| formula | system | functional | remark | 0/-1 CTL with respect to the VBM of Ge [eV] | trap level depth Ec − Et for the 0/-1 transition, relative to Ec of germanium [eV] | 0/-1 CTL referenced to the VBM of amorphous GeO₂ [eV] | depth of the (0/-1) defect level below the conduction band edge of amorphous GeO₂ [eV] |
|---|---|---|---|---|---|---|---|
| interstitial H near the interface of GeO2 on Ge(110) | 4.8 Å into the amorphous GeO2 from interface 2, bonded to 1 O at charge +1, bonded to 1 O at charge -1 | HSE06 | one site in one model; a metastable level; the H stays a proton, with its electrons on the stack's own atoms; its depth differs with its charge; this method missed its lab check | 0.47 | 0.19 | 3.80 | 1.39 |